Simulation summary

Crystal; Space group; System; Theory; Remark; Result
InGaZnO4; P2/m; Vac_In center, Ga and Zn ordered in rows, charge -1, spin 1, on the In site with 6 O at a mean 2.19 Å, about C2h symmetry, nucleus: Ga with 5 O at 1.87 to 2.17 Å, 3.7 Å from the atom with the most spin, mean of 4 alike; DD-PBE0 on HSE06 geometries; "this charge is never the stable one; the isotropic part lacks core polarization"; "Fermi contact term for ⁶⁹Ga -1.45 MHz; axial hyperfine coupling constant b of ⁶⁹Ga (with A∥ = a + 2b) 0.20 MHz"
Si(111) with each topmost Si atom capped by a single H; -; "band of the rock of CH3 bonded to Si (the highest in wavenumber of 3 such; 3 modes per cell) at the reacting site after the step Si-H* + SiMe3(NMe2) → Si-SiMe3* + HNMe2, lateral cell size 1.2 nm²"; r2SCAN+rVV10; the product may have lower forms; "position of the band's lowest-lying mode in the harmonic approximation 847 cm^-1; harmonic frequency ω of the band's highest-frequency mode 851 cm^-1"
capacitor at V = 0 (film: wurtzite Al0.75Y0.25N (0001), both electrodes: TaN (111) with N termination); -; ferroelectric: 8 cation layers, single domain, ordering: zigzag minority-cation chains, electrodes: rock-salt TaN strained to the ferroelectric, interfaces: abrupt; TASK on r2SCAN+rVV10 geometries; "not checked against measurements; the electrode is strained by up to 7.8%; an electrode reconstructed"; E_⊥ in the film (normal to the film plane, negative if opposing P) 2.1 MV/cm
an O vacancy in a stack of amorphous Al2O3 between TaN(001) electrodes; -; 7.1 Å from the electrode's outer plane at interface 1, in the amorphous Al2O3, at a site bonded to 3 Al, 8.0×10¹³ per cm²; DFT (r2SCAN); "one site in one model; unstable Bader basins"; defect-to-electrode electron transfer (Bader charge analysis) -0.01
HfZrO4; P21; La_Hf center, alloy with an ordered atomic arrangement; DD-RSH-CAM; this method missed its lab check; "most positive thermodynamically stable charge state 1 e; lowest stable charge state q -1 e"
freestanding (100)-oriented tetragonal HfO2 (P42/nmc) thin film with a thickness of 16 cation layers; -; 3.6 x 3.6 x 5.2 Å reference cell for hkl, uncovered surfaces; r2SCAN+rVV10; not checked against measurements; "mean cation Bader charge Q_B in cation layer 1 from the surface, averaged over the upper and lower faces 2.60 e; mean cation Bader charge Q_B in cation layer 2 from the surface, averaged over the upper and lower faces 2.63 e; mean cation Bader charge Q_B in cation layer 3 from the surface, averaged over the upper and lower faces 2.64 e; mean cation Bader charge Q_B in cation layer 4 from the surface, averaged over the upper and lower faces 2.67 e; mean cation Bader charge Q_B in cation layer 5 from the surface, averaged over the upper and lower faces 2.66 e; mean cation Bader charge Q_B in cation layer 6 from the surface, averaged over the upper and lower faces 2.68 e"
layered hexagonal (held flat) Al0.67Sc0.33N with Hf on 12.5% of the cation sites and compensating vacancies on 4.17% of the cation sites; -; stress-free, one quasi-random Al24Sc16Hf6N48 cell; HSE06 on r2SCAN+rVV10 geometries; not checked against measurements; energy relative to the wurtzite phase 37.8 meV per formula unit
amorphous Si3N4 with surface densities of 4.3 NH2 and 4.3 NH per nm²; -; "(cyclopentadienyl)tris(dimethylamido)hafnium adsorbed on a full inhibitor layer of acetic acid (bound by AcOH + NH2* → C2H3O2* + NH3; 4.3 per nm²), lateral cell area: 1.16 nm²"; transition-state theory on optB88-vdW//r2SCAN+rVV10; "not checked against measurements; one patch of a glass that a learned potential made; the slab has a lower form; with estimated vibrations"; "Arrhenius E_a for molecular desorption at 250 °C 1.02 eV; log10(k_des/s⁻¹) for molecular desorption at 150 °C 6.9; log10(k_des/s⁻¹) for molecular desorption at 250 °C 9.2; log10(k_des/s⁻¹) for molecular desorption at 350 °C 10.8"
SrPtIn4; Cmcm; geometry optimized at the r²SCAN level, axis convention a < c < b; PBEsol + Boltzmann transport with a constant mean free path; the same calculation in r2SCAN missed its lab check; "Hall carrier concentration n_H at 295 K (from the magnitude of the mean R_H) 6.18 ×10²² cm⁻³; 295 K Hall mobility per nm of MFP 0.566 cm²/(V s)"
clean (110) surface of tungsten; -; "reaction Ru(EtCp)2 → C14H17Ru* + H* (by C-H scission; Ru(EtCp)2 = bis(ethylcyclopentadienyl)ruthenium) at a full inhibitor layer of ethanol (bound by EtOH → C2H5O* + ½ H2; 6.7 per nm²), less one molecule per cell,, A = 1.48 nm², P = 10 Pa"; transition-state theory on optB88-vdW//r2SCAN+rVV10; "not checked against measurements; assumes that the H is carried off; the reference layer relaxed to a lower form; with estimated vibrations"; "log10 of the net rate per site in s⁻¹ at 150 °C, for this reaction in the absence of competing ones -9.6; log10 of the net rate per site in s⁻¹ at 250 °C, for this reaction in the absence of competing ones -8.1; log10 of the net rate per site in s⁻¹ at 350 °C, for this reaction in the absence of competing ones -7.1"
chlorine substituted on the Cu sublattice at the symmetric (101)[010] tilt grain boundary in θ-CuAl2; -; GB solute coverage = 4.34 atoms nm⁻²; DFT (r2SCAN); "a lower structure of the clean boundary exists; the solute changed the boundary's structure"; "shortest Cl–Al interatomic distance 2.31 Å; expansion normal to the boundary relative to the clean boundary 0.50 Å"
HfI4 on clean C54-TiSi2(001); -; undissociated, 0.64 molecules/nm²; r2SCAN+rVV10; "not checked against measurements; the thin slab distorts; the surface is metastable, as it has a lower form"; ΔE_ads (negative means binding) -4.85 eV
water-induced phosphorus–oxygen bond rupture in a cluster model of P2O5–SiO2 glass, PO(OH)2-OPO(OH)2, in aqueous media; -; 3 further explicit waters, in pure water, an alternative to the lowest path found, dissociative path; LC-ωPBE-D3(BJ)/SMD//B3LYP-D4; "this method missed its lab check; rough, as a constrained structure stands in for a saddle"; ΔG‡ at 25 °C (maximum rise in G from the reactants or any prior minimum) 137.1 kJ/mol
the reaction CH3OH* → CH3* + OH* on Ni/Si-terminated NiSi(111); -; -; r2SCAN+rVV10//rev-vdW-DF2; not checked against measurements; ΔE_r (each adsorbed species calculated separately) -2.38 eV
vapor-phase abstraction reaction of MoOCl3 with hydrogen atoms producing MoOCl2 and HCl; -; -; ωB97M-V//ωB97X-D3(BJ); this method missed its lab check on transition metals' reaction enthalpies; "Δ_rH(298 K) -118.6 kJ/mol; ΔG of reaction at 100 °C and 1 bar -131.6 kJ/mol; ΔG of reaction at 200 °C and 1 bar -135.1 kJ/mol; ΔG of reaction at 300 °C and 1 bar -138.4 kJ/mol; ΔG of reaction at 400 °C and 1 bar -141.4 kJ/mol"
Sn-for-O substitution in a freestanding monolayer of SnO; -; -; r2SCAN+rVV10; "the same atoms are lower as another defect; an unsure charge correction; such values missed their lab check"; "(1+/2+) thermodynamic transition level above the valence band edge -0.04 eV; (1+/2+) thermodynamic transition level below the conduction band edge 3.46 eV; (+2/+1) charge transition level relative to the vacuum level -5.89 eV"
isolated neutral H–Os diatomic system; -; energies in the center-of-mass system, collision at zero impact parameter, lowest state found; scalar-relativistic CCSD(T); "not checked against measurements; lacks spin-orbit coupling, which matters here"; "internuclear separation at closest approach for E = 1 eV 1.142 Å; internuclear separation at closest approach for E = 3 eV 1.074 Å; internuclear separation at closest approach for E = 10 eV 0.933 Å; internuclear separation at closest approach for E = 30 eV 0.754 Å; internuclear separation at closest approach for E = 100 eV 0.544 Å"
AlN(10-10) passivated with one NH2 group on every outermost Al and one H atom on every outermost N; -; "band of the antisymmetric Al-N stretch of NH bonded to three Al (mixed with the skeletal bend at NH bonded to three Al; one mode per cell) at the reacting site after the step N-H* + Hf(NEtMe)4 → N-Hf(NEtMe)3* + HNEtMe, lateral cell size 0.9 nm²"; DFT (PBEsol); the product may have lower forms; mean length of the bonds involved in the stretch 1.890 Å
Al2O3; R-3c; corundum-type structure, in compression along [0001], other stresses relaxed; DFT (r2SCAN); -; "true compressive stress at 12% compression 57.9 GPa; true compressive stress at 14% compression 67.9 GPa; true compressive stress at 16% compression 77.8 GPa; true compressive stress at 18% compression 87.9 GPa; true compressive stress at 20% compression 98.1 GPa; true compressive stress at 22% compression 108.7 GPa"
an adatom of Ti on free-standing monolayer 1T-ZrSe2; -; -; rev-vdW-DF2; "depends on the cell's size; not checked against measurements"; charge-neutral formation energy, hcp Ti reference 0.38 eV
an isolated pair of neutral Li atoms; -; lowest electronic state found, relative to the separate atoms; scalar-relativistic ωB97M-V; not checked against measurements; "interatomic potential energy U(r) at r = 1.2 Å 3.766 eV; interatomic potential energy U(r) at r = 1.3 Å 2.904 eV; interatomic potential energy U(r) at r = 1.4 Å 2.175 eV; interatomic potential energy U(r) at r = 1.5 Å 1.544 eV; interatomic potential energy U(r) at r = 1.6 Å 0.998 eV; interatomic potential energy U(r) at r = 1.8 Å 0.148 eV"
amorphous In-Zn oxide (In:Zn = 1:2); -; "Zn atom (neighbours O at 1.96, 2.00, 2.00 and 2.02 Å; H at 1.76 Å; nearest metal Zn at 2.88 Å; 1.76 Å from the defect) at an O vacancy holding two H (charge +1; as two H on metals; the missing O was bonded to 2 In and 2 Zn; nearest metals Zn at 1.9 Å, In at 2.1 Å, In at 2.3 Å, Zn at 3.0 Å and Zn at 3.4 Å)"; HSE06 on r2SCAN geometries; "a learned potential made the glass; the isotropic part lacks core polarization; this form is never the stable one in HSE06"; "a_iso(⁶⁷Zn) -37.4 MHz; smallest-magnitude principal value of the ⁶⁷Zn hyperfine tensor -20.9 MHz; principal ⁶⁷Zn hyperfine coupling constant of intermediate magnitude -40.6 MHz; zinc-67 principal hyperfine parameter A of largest magnitude -50.6 MHz"
amorphous indium-zinc oxide with a cation ratio of In:Zn = 2:1; -; -; DD-RSH-CAM (Thomas-Fermi range); "a learned potential made the glass; this method's gaps are too wide, to judge by measurements; larger cells give narrower gaps"; calculated E_g with tail states 3.34 eV
gaseous GeH2I2; -; name: diiodogermane; r2SCAN-D4//ωB97X-D3(BJ); not checked against measurements; "adiabatic ionization energy (AIE) including structural rearrangement of the cation 9.04 eV; electron affinity E(optimized neutral) − E(optimized anion) 1.74 eV"